* AlCl* on Al-terminated Al3Ti(110): rev-vdW-DF2 (remark: this method missed its lab check) adsorption energy (negative if bound) -2.07 eV, formation energy (against Al(s), HCl(g) and H2(g)) -1.68 eV
* OH-terminated amorphous Al2O3 (7.2 OH nm⁻²), reaction [C2H3O2]* + MoO2Cl2 → Cl* + [C2H3O2]MoO2Cl* at a full inhibitor layer of acetic acid (bound by AcOH + OH* → C2H3O2* + H2O; 5.4 per nm²), at a gas pressure of 10 Pa, in a 1.11 nm² simulation cell: transition-state theory on r2SCAN+rVV10 (remark: not checked against measurements; from a constrained structure, not a true saddle; one patch of a glass that a learned potential made; the constraint may raise the top; the reference layer relaxed to a lower form; the slab has a lower form; the top lies beyond the product, and no barrier on the way was located; with estimated vibrations) log10 of the prefactor of the reaction from the adsorbed state in s⁻¹ (400 °C) 13.2
* gallium nitride, Al_Ga, neutral charge state: PBEsol distance from Al to N (the 4 nearest N) 1.90 Å, stretching force constant between Al and N (the 4 nearest N) 8.5 eV/Å²
* amorphous In-Ga-Zn oxide (In:Ga:Zn = 1:3:6), H atom (neighbours Ga at 1.71 Å (which has 4 O), Zn at 1.77 Å (4 O); nearest O at 2.35 and 2.41 Å) at interstitial H (charge -1; as H on metal; nearest metals Ga at 1.7 Å, Zn at 1.8 Å, Ga at 2.2 Å, Ga at 2.6 Å and In at 3.5 Å): r²SCAN (remark: such values missed their lab check, which had only other elements; a learned potential made the glass; usually not the lowest form at this charge) quadrupole coupling C_Q of ²H 0.054 MHz, field-gradient asymmetry η 0.24